r²SCAN with HSE06 band edges gives a Ge vacancy in Zn2GeSiN4 (space group I-4) (in equilibrium with the phases into which the crystal would decompose) (remark: further charges may be stable) a formation energy at the VBM for charge state -2 of 12.08 eV and a formation energy at the VBM for charge state -4 of 19.45 eV.